First-principles data

hybrid DFT (HSE06) run on Ga2Al2SbPAs2 (Aem2), -4.5% biaxial strain in the (010) plane, other dimensions held finished: calculated band gap = 1.08 eV
DFT (LDA) run on RbKS3 (Cmc21), +3% uniaxial strain along [001], other dimensions held finished: calculated minimum vertical band gap = 1.219 eV